Simulation summary

1. CaBi2O6 [P42/mnm], (100) surface, ending in O over 2 O and CaBi2: r2SCAN azimuthally averaged tensile surface stress -0.6 N/m